- Cd2Ba [Imma], (110)-oriented surface, 11.0 Å thick: DFT (r2SCAN) work function 2.88 eV